zirconium silicate (ZrSiO$_{4}$) (I4$_{1}$/amd), P–vacancy defect pair (P$_{Si}$–V$_{Si}$) / r²SCAN (remark: P_Si–v_Si can rearrange into a lower defect; the host may rearrange around v_Si(-1); v_Si can rearrange into a lower defect) / binding energy (positive if they attract) (P_Si(+1) + v_Si(-1) → P_Si–v_Si(0)) 0.05 eV
TaW3 (Cmcm), neutral Ta vacancy, Ta-rich / r²SCAN (remark: ends as W on Ta's site beside a vacancy of W) / formation energy 4.27 eV
BeCN2 (I-4m2), P on N's site / r2SCAN with HSE06 band edges (remark: further charges may be stable) / unpaired electrons (charge +2) 0.00 / unpaired electrons (charge +1) 1 / unpaired electrons (charge 0) 0.00 / unpaired electrons (charge -2) 0.00
barium triselenide (BaSe$_{3}$) (P$\bar{4}$2$_{1}$m), neutral Ba-site vacancy (V$_{Ba}$), barium chemical potential at its upper limit / r2SCAN+rVV10 / unrelaxed formation energy 7.06 eV / change of net moment 0.0 μB
LaTa7O19 (P-6c2), neutral La vacancy, La-rich / r²SCAN / formation energy 14.37 eV
Ba2InSbSe5 (Cmc21) / r2SCAN+rVV10 with HSE06 band edges (remark: By its imaginary polar vibration the perfect crystal would distort at 0 K, and these numbers are for the undistorted form) / n type limit below conduction band 0.36 eV
Mg$_{2}$ZnSe$_{2}$S (Cmc2$_{1}$), Se-site vacancy (V$_{Se}$), at the defect's most favorable μ limit / r2SCAN with HSE06 band edges / formation energy with Fermi level in mid gap 2.21 eV
V$_{3}$S (P4$_{2}$/nbc), neutral S-site vacancy (v$_{S}$), sulfur chemical potential at its upper limit / r²SCAN / formation energy 3.84 eV